{"formula": "tetragonal PdCoGaAl intermetallic", "sg": "P4mm", "case": "P = 2 GPa", "xc": "DFT (PBEsol)", "magnetic moment per atom [μB per atom]": 0.12}